Computed values

We ran SevenNet-l3i5 (machine-learned potential) on Ti2TaNi2PdGe3 [Amm2] (+0.75% biaxial strain in the (001) plane) and found that its elastic strain energy is 1.225 meV per atom and its direction-averaged in-plane stress σ_ip (positive for tension) is 1.765 GPa.

We ran LDA on Ge2As2STe4 [R3m] (+2% biaxial strain in the (0001) plane) and found that its elastic strain energy is 6.492 meV per atom and its direction-averaged in-plane stress σ_ip (positive for tension) is 1.997 GPa.

When Pb2TiMnO6 [P4/mmm] is calculated with HSE06, the calculated band gap is 0.00 eV.

When Sn2Si3 [Imm2] is calculated with GFN1-xTB (tight binding), the mean atomic volume is 26.0 Å³ per atom.